First-principles data

| Formula | Symmetry | Case | Functional | Remark | Formation enthalpy [eV] |
|---|---|---|---|---|---|
| NbCr4Ga | F-43m | neutral Cr-on-Ga antisite, 24-atom cell, from the pure elements | DFT (PBEsol) | - | 1.01 |
| Zn5Hg2Se2Te5 | P1 | point defect V_Zn× (site 5 of 5), 28-atom supercell, elemental reference states | AM05 | doubtful: it includes the strain energy of another functional's geometry | 2.19 |
| Pb8S4SeTe3 | P-1 | point defect Pb_S× (site 1 of 2), 32-atom supercell, elemental reference states | HSE06 hybrid DFT | doubtful: it includes the strain energy of another functional's geometry | 2.93 |
| Ga2CaAs2O7 | R32 | point defect O_i×, 36-atom supercell, elemental reference states | HSE06 hybrid DFT | - | -1.01 |
| BiMoF6 | R-3 | point defect V_Bi×, 32-atom supercell, elemental reference states | DFT (PBEsol) | - | 0.72 |
| Al4Ag3MgSr2 | P-4m2 | point defect Ag_i×, 30-atom supercell, elemental reference states | MACE-MPA-0 (machine-learned potential) | - | 0.71 |
| Al4Ga2N3As3 | P3m1 | point defect V_Ga× (4-fold site), 36-atom supercell, elemental reference states | DFT-LDA | doubtful: it includes the strain energy of another functional's geometry | 0.39 |
| RhPO5 | C2/c | point defect P_i×, 28-atom supercell, elemental reference states | HSE06 hybrid DFT | doubtful: it includes the strain energy of another functional's geometry | -6.80 |